BeCd4Zn3Te8 [Pm] (+1% biaxial strain in the (100) plane) was studied in PBE+D3(BJ), where its hole mass (harmonic mean over directions) equals 0.274 m_e.

Within PW91, RbAuSe [Cmcm] (under biaxial strain of +2.4% in the (100) plane, other dimensions fixed) is found to have a hole mass (harmonic mean over directions) of 0.931 m_e, an energy relative to the unstrained cell of 3.840 meV/atom and a mean in-plane stress, positive in tension of 0.670 GPa.

Within PBE+D3, BAlAsSb [R3m] is found to have a hole mass (harmonic mean over directions) of 0.214 m_e, a shear modulus (Hill average) of 55.16 GPa, a Young's modulus (Hill average) of 133.7 GPa, an elastic constant C11 of 155.7 GPa and an elastic constant C12 of 35.87 GPa.

CdSc2O4 [Fd-3m] was studied in WC (remark: doubtful), where its hole mass (harmonic mean over directions) equals 0.872 m_e.

GaB3N3P [Pmm2] was studied in revPBE+D3(BJ) (remark: doubtful), where its hole mass (harmonic mean over directions) equals 0.667 m_e.

SrCaTiSnO6 [I-4] was studied in PBEsol (remark: doubtful), where its hole mass (harmonic mean over directions) equals 2.182 m_e.

Within PBE, RbBSe3 [P2_1/c] is found to have a hole mass (harmonic mean over directions) of 1.284 m_e.

Within GLLB-SC, Zr2S3Se [P3m1] is found to have a hole mass (harmonic mean over directions) of 0.372 m_e.

Within r²SCAN, ordered Sn0.5Si0.25Ge0.25O2 [Pmmm] (uniaxial strain ∥ [100]: -0.5%) is found to have a hole mass (harmonic mean over directions) of 1.746 m_e, an energy relative to the unstrained cell of 0.355 meV/atom and a uniaxial stress, positive in tension of -1.925 GPa.

Within GLLB-SC, Ga5AlP6 [Cm] (+2.25% shear strain between [001] and [010]) (remark: doubtful: the result may have an error that comes from the set-up or the analysis) is found to have a hole mass (harmonic mean over directions) of 0.294 m_e.

Within LAK, La2LuAl3O9 [Cmmm] (pressure: 1.5 GPa) is found to have a hole mass (harmonic mean over directions) of 0.896 m_e.

LiBiI4 [Imma] (-1% (001) biaxial strain) was studied in r²SCAN (remark: doubtful), where its hole mass (harmonic mean over directions) equals 0.794 m_e.